| Compound | Space group | System | Theory | Remark | E<sub>vac</sub> − E<sub>F</sub> [eV] |
|---|---|---|---|---|---|
| magnesium manganese nitride MgMnN<sub>2</sub> | I-42d | (110) facet, d<sub>slab</sub> = 4.8 Å | GGA-PBEsol | doubtful | 4.14 |